Experiment gives GaAs (F-43m) a formation enthalpy of -71 kJ/mol, or -0.368 eV/atom (298 K). HSE gives gallium arsenide (GaAs) [P63/mmc] (remark: doubtful: it includes the strain energy of another functional's geometry) a formation energy per atom of 0.0 eV per atom. GGA-PBEsol gives MoTiSi3C5 [P3m1] a formation energy per atom of 0.0 eV per atom. RPA@r2SCAN predicts that trigonal potassium hexahydridosilicate has a formation energy per atom of -0.2 eV per atom. DFT-LDA gives CaMg3SnN4 [Cm] (remark: doubtful: it includes the strain energy of another functional's geometry) a formation energy per atom of -0.8 eV per atom. DFT-LDA gives TiPdPb [F-43m] a formation energy per atom of -0.4 eV per atom. rSCAN gives Ti2V2N3 [C2/m] (remark: doubtful: it includes the strain energy of another functional's geometry) a formation energy per atom of -1.6 eV per atom. GGA-PBEsol gives Pt4Pd6LiZn [I4/mmm] a formation energy per atom of -0.2 eV per atom. HSE predicts that Cu5Al [F-43m] has a formation energy per atom of 0.0 eV per atom. DFT-LDA predicts that CaRhAl [P-62m] has a formation energy per atom of -0.6 eV per atom. PET-OMat-S (machine-learned potential) gives CrAu4 [I4/m] (remark: not the ground state) a formation energy per atom of 0.0 eV per atom. r2SCAN-L predicts that MgHfCoGa [F-43m] has a formation energy per atom of -0.2 eV per atom. RPA@r2SCAN predicts that hafnium tin carbide (Hf2SnC) [R3m] has a formation energy per atom of -0.8 eV per atom. rSCAN predicts that In2AlSb3 [C2221] (remark: doubtful: it includes the strain energy of another functional's geometry) has a formation energy per atom of -0.2 eV per atom. r²SCAN gives Pd2RhIn3 [P-3m1] a formation energy per atom of -0.5 eV per atom. GGA-PBEsol gives InAlWO6 [P-31c] a formation energy per atom of -2.3 eV per atom. RPA@PBEsol gives alpha-AuTi3 [Pm-3m] (remark: doubtful: it includes the strain energy of another functional's geometry) a formation energy per atom of -0.2 eV per atom. GGA-PBEsol predicts that Mg5ScPd3Zn3 [Imm2] has a formation energy per atom of -0.4 eV per atom. GGA-PBEsol gives CuCdAlS3 [Cm] a formation energy per atom of -0.7 eV per atom. r²SCAN predicts that ZnZr3 [Pmm2] has a formation energy per atom of 0.0 eV per atom. HSE predicts that CdHg4Se4Te [Imm2] has a formation energy per atom of -0.4 eV per atom. rev-vdW-DF2 gives hexagonal antiperovskite Ba3NBi a formation energy per atom of -0.9 eV per atom. HSE predicts that Zr8ZnCdGa2 [P422] has a formation energy per atom of -0.3 eV per atom. vdW-DF2 gives Nb6C3N2 [C2/m] a formation energy per atom of -0.7 eV per atom. HSE predicts that Mo8CrW [P-1] has a formation energy per atom of 0.1 eV per atom. r2SCAN+D3(BJ)-ATM gives Cd2Si2P3Sb [C2] (remark: doubtful: it includes the strain energy of another functional's geometry) a formation energy per atom of -0.2 eV per atom. N12 predicts that ZnPtAs [F-43m] has a formation energy per atom of -0.3 eV per atom. In the lab, Cu2ZnSnSe4 (I-4) shows a formation enthalpy of -391.91 kJ/mol (298 K, calorimetry from elements). vdW-DF-cx gives stannite CZTSe (remark: doubtful: it includes the strain energy of another functional's geometry) a formation energy per atom of -0.3 eV per atom. PET-OMat-S (machine-learned potential) gives Sr6Bi3IBr2 [C2/m] a formation energy per atom of -1.3 eV per atom. GGA-PBEsol gives Pb2ZnSn3Se6 [C2/m] a formation energy per atom of -0.4 eV per atom. r²SCAN gives CuPdAs [P4/nmm] a formation energy per atom of -0.1 eV per atom. PET-OMAD-S (machine-learned potential) predicts that RbMgTeI [P3m1] has a formation energy per atom of -1.1 eV per atom. RPA@r2SCAN gives Sc3N2S [Immm] a formation energy per atom of -2.0 eV per atom.